amorphous Nb57Ti37Ta6 oxide; r2SCAN+rVV10 (remark: a learned potential made the glass; this method failed its lab check; its conductivities tend to be low); Allen-Feldman thermal conductivity (600 K) 1.07 W/(m K)
glassy In0.76Sn0.17Hf0.07O1.62; r2SCAN+rVV10 (remark: a learned potential made the glass; this method failed its lab check; its conductivities tend to be low); Allen-Feldman thermal conductivity (600 K) 0.887 W/(m K)
glassy HfSiOxNy (Hf:Si = 62:38, O:N = 73:27); r2SCAN+rVV10 (remark: a learned potential made the glass; this method failed its lab check; its conductivities tend to be low); Allen-Feldman thermal conductivity (100 K) 0.323 W/(m K); Allen-Feldman thermal conductivity (150 K) 0.445 W/(m K); Allen-Feldman thermal conductivity (200 K) 0.540 W/(m K); Allen-Feldman thermal conductivity (250 K) 0.612 W/(m K); Allen-Feldman thermal conductivity (400 K) 0.740 W/(m K); Allen-Feldman thermal conductivity (500 K) 0.784 W/(m K)
glassy Sn0.67Zn0.33O1.67; r2SCAN+rVV10 (remark: a learned potential made the glass; this method failed its lab check; its conductivities tend to be low); Allen-Feldman thermal conductivity (100 K) 0.439 W/(m K); Allen-Feldman thermal conductivity (150 K) 0.580 W/(m K); Allen-Feldman thermal conductivity (200 K) 0.677 W/(m K); Allen-Feldman thermal conductivity (250 K) 0.744 W/(m K); Allen-Feldman thermal conductivity (400 K) 0.850 W/(m K); Allen-Feldman thermal conductivity (500 K) 0.882 W/(m K)